When NbF₅ on Si-terminated NbSi₂(101̄2) with 6.5 preadsorbed CH₃ per nm² (1.53 nm² cell) is calculated with optB88-vdW//rev-vdW-DF2 (remark: the same calculation in rev-vdW-DF2 missed its lab check on clean surfaces; the surface itself rearranges; an adsorbed state may be short-lived; may include a further rebuilding of the surface), the adsorption energy E_ads (negative = bound) is -0.61 eV.
When the band of the Si-O stretch of OH bonded to Hf and Si (one mode per cell) at the reacting site after the step Hf-O-H* + SiCl4 → Hf-O-SiCl3* + HCl (earlier: HfCl4 binds at O-H and loses Cl as HCl, then H2O replaces the grafted group's Cl with OH, releasing HCl (three times)) on Q³ α-cristobalite SiO₂(101) surface (4.9 SiOH nm⁻²) (1.6 nm² cell) is calculated with r2SCAN+rVV10 (remark: such values missed their lab check in r2SCAN+rVV10; the product may have lower forms), the harmonic vibrational frequency is 841 cm⁻¹ and the ω_harm (D in place of H) is 854 cm⁻¹.
When a single N adatom on Mo(211) is calculated with r2SCAN+rVV10 (remark: not checked against measurements; the slab's magnetism may be an artefact), the adatom adsorption energy E_ads (gas-phase atom as zero, negative if bound) is -6.430 eV.
When the surface reaction [CH₃][N]1[Si]2[N]([CH₃])[C]12[CH₃]* → cyclo[C(CH₃)N(CH₃)SiN(CH₃)]* on the (111) facet of Ni is calculated with harmonic transition-state theory on optB88-vdW//rev-vdW-DF2 (remark: the same calculation in rev-vdW-DF2 missed its lab check on barriers; an earlier saddle may be higher; further bonds break past the saddle), the log10 of the rate constant of the forward reaction in s⁻¹ at 200 °C is 0.8, the log10 of the rate constant of the forward reaction in s⁻¹ at 300 °C is 2.3, the log10 of the rate constant of the forward reaction in s⁻¹ at 400 °C is 3.3 and the log10 of the reverse rate coefficient in s⁻¹ at 300 °C is 9.5.